compound & system & method & remark & result \\
\hline
methylated amorphous SiO2 (a model of SiOCH), with 2.8 Si-CH3 and 1.4 OH per nm² & bis(2,4-dimethylpentadienyl)ruthenium adsorbed on a full inhibitor layer of (dimethylamino)trimethylsilane (bound by SiMe3(NMe2) + H* → SiC3H9* + C2H7N; 0.7 per nm²), 1.45 nm² cell & transition-state theory on HSE06-D3(BJ)//r2SCAN+rVV10 & not checked against measurements; one patch of a glass that a learned potential made; the slab may have a lower form; with estimated vibrations & log10 of the rate constant of molecular desorption in s⁻¹ (150 °C) 11.3; log10 of the rate constant of molecular desorption in s⁻¹ (250 °C) 12.8 \\
non-crystalline HfO$_2$ with 6.7 surface OH groups per square nanometer & MoO2Cl2 adsorbed on a full inhibitor layer of aniline (bound by aniline + OH* → C6H6N* + H2O; 4.2 per nm²), surface cell area 1.19 nm² & transition-state theory on optB88-vdW//r2SCAN+rVV10 & not checked against measurements; one patch of a glass that a learned potential made; with estimated vibrations & log10 of the rate constant of molecular desorption in s⁻¹ (250 °C) 12.2 \\
clean TiN(100) surface & tricarbonyl(cycloheptatriene)molybdenum adsorbed on a full inhibitor layer of butanal (bound by butanal → C4H7O* + ½ H2; 5.6 per nm²), surface cell area 1.78 nm² & transition-state theory on r2SCAN+rVV10 & not checked against measurements; its electronic state is in doubt; with estimated vibrations & log10 of the rate constant of molecular desorption in s⁻¹ (150 °C) 12.0 \\
clean ruthenium (0001) surface & (cyclopentadienyl)tris(dimethylamido)hafnium adsorbed on a full inhibitor layer of trimethylamine (bound by NMe3 → C3H8N* + ½ H2; 3.2 per nm²), surface cell area 1.57 nm² & transition-state theory on rev-vdW-DF2//r2SCAN+rVV10 & not checked against measurements; with estimated vibrations & log10 of the rate constant of molecular desorption in s⁻¹ (150 °C) 12.0 \\
non-crystalline Al$_2$O$_3$ with 7.2 surface OH groups per square nanometer & isopropoxodimethylaluminium adsorbed on a full inhibitor layer of aniline (bound by aniline + OH* → C6H6N* + H2O; 4.5 per nm²), less one molecule per cell,, surface cell area 1.11 nm² & transition-state theory on r2SCAN+rVV10 & not checked against measurements; one patch of a glass that a learned potential made; the slab has a lower form; with estimated vibrations & log10 of the rate constant of molecular desorption in s⁻¹ (150 °C) 11.5 \\
amorphous Si3N4 with 4.3 NH2 and 4.3 NH per nm² & H2O adsorbed on a full inhibitor layer of hexafluoroacetylacetone (enol) (bound by Hhfac + NH2* → C5HO2F6* + NH3; 1.7 per nm²), 1.16 nm² cell & transition-state theory on rev-vdW-DF2//r2SCAN+rVV10 & r2SCAN+rVV10 missed its lab check on layers' densities and losses; one patch of a glass that a learned potential made; the slab has a lower form & log10 of the rate constant of molecular desorption in s⁻¹ (150 °C) 12.9 \\
clean tungsten (110) surface & (cyclopentadienyl)tris(dimethylamido)hafnium adsorbed on a full inhibitor layer of (dimethylamino)trimethylsilane (bound by SiMe3(NMe2) → SiC5H14N* + ½ H2; 2.0 per nm²), surface cell area 1.48 nm² & transition-state theory on r2SCAN+rVV10 & not checked against measurements; with estimated vibrations & log10 of the rate constant of molecular desorption in s⁻¹ (150 °C) 12.3 \\
bare Mo(110) & bis(ethylcyclopentadienyl)ruthenium adsorbed on a full inhibitor layer of butylphosphonic acid (bound by BuPO3H2 → PC4H10O3* + ½ H2; 5.9 per nm²), 1.54 nm² cell & transition-state theory on optB88-vdW//r2SCAN+rVV10 & not checked against measurements; with estimated vibrations & log10 of the rate constant of molecular desorption in s⁻¹ (150 °C) 11.4; log10 of the rate constant of molecular desorption in s⁻¹ (250 °C) 12.7 \\